Calculated properties

With DFT-r2SCAN, we obtain for a neutral nitrogen vacancy defect (VN) in Y2Zr2N3 (C2/m) a change of the net moment by a vacancy of 0.00 μB. With r2SCAN+rVV10, we obtain for a neutral selenium vacancy defect (VSe) in KInSe (Cmcm) a change of the net moment by a vacancy of 0.00 μB. With DFT-r2SCAN, we obtain for a neutral oxygen vacancy defect (VO) in Cd2AlTaO6 (R3) a change of the net moment by a vacancy of 0.00 μB. Calculations on a neutral lutetium vacancy defect (VLu) in vaterite lutetium borate (C2/c) with DFT-r2SCAN yield a change of the net moment by a vacancy of 1 μB. With DFT-r2SCAN, we obtain for a neutral calcium vacancy defect (VCa) in Ca2AgCd3As4 (Pm) a change of the net moment by a vacancy of 0.00 μB. Calculations on a neutral Ti vacancy in Ti8Ru13Ge7 (R3m) with DFT-r2SCAN yield a change of the net moment by a vacancy of -6.35 μB. With r2SCAN+rVV10, we obtain for a neutral Se vacancy in Ba5PtSe4 (I4/m) a change of the net moment by a vacancy of 0.00 μB. Calculations on a neutral oxygen vacancy defect (VO) in NaSr3Ti4O12 (Im-3m) with DFT-r2SCAN yield a change of the net moment by a vacancy of 0.00 μB. With DFT-r2SCAN, we obtain for a neutral gallium vacancy defect (VGa) in Sc4Ag2GaAl (P4/mmm) a change of the net moment by a vacancy of 0.00 μB. With DFT-r2SCAN, we obtain for a neutral boron vacancy defect (VB) in europium(II) metaborate (Pccn) a change of the net moment by a vacancy of -3 μB. With DFT-r2SCAN, we obtain for a neutral oxygen vacancy defect (VO) in Sr2AlAsO6 (Fm-3m) a change of the net moment by a vacancy of 0.00 μB. Calculations on a neutral oxygen vacancy defect (VO) in pyrochlore lanthanum hafnate with DFT-r2SCAN yield a change of the net moment by a vacancy of 0.00 μB. With r2SCAN+U, we obtain for a neutral Ni vacancy in Ni31MnO32 (P2/m) a change of the net moment by a vacancy of 0.00 μB. Calculations on a neutral silver vacancy defect (VAg) in Zr3AgHg2 (Cmmm) with DFT-r2SCAN yield a change of the net moment by a vacancy of 0.00 μB. With r2SCAN+rVV10, we obtain for a neutral tellurium vacancy defect (VTe) in IrOsSbTeS2 (Pca21) a change of the net moment by a vacancy of 0.00 μB. Calculations on a neutral zinc vacancy defect (VZn) in Ta4PtZn2 (P6222) with DFT-r2SCAN yield a change of the net moment by a vacancy of 0.00 μB.